PBE0-D3(BJ)//ωB97X-D3(BJ) gives the gas-phase ion-pair formation e⁻ + HfI(NMe2)3 → Hf(NMe2)3⁺ + I⁻ + e⁻ (remark: not checked against measurements) a 0 K thermochemical threshold energy of 6.53 eV.